Calculated properties

Compound & Space group & Functional & Bulk modulus [GPa] \\
\hline
SrHfSb (strontium hafnium antimonide) & I4/mmm & DFT-PBEsol & 47 \\